Simulation summary

Compound, Space group, Theory, Remark, Result
Ag6Au5In, Immm, r²SCAN, -, volume 17.7 Å³ per atom
La6PtO12, R-3, r²SCAN, -, cohesive energy with spin-orbit coupling 6.32 eV/atom
Sr3PrRhO6, R-3c, HSE06, 4f levels left out, calculated band gap 3.80 eV
CaPd2Sb2, P4/nmm, r²SCAN, -, elastic constant (C11) 100 GPa; elastic constant (C12) 70.2 GPa; elastic constant (C13) 80.9 GPa; elastic constant (C33) 124 GPa; elastic constant (C44) 8.2 GPa; elastic constant (C66) 19.3 GPa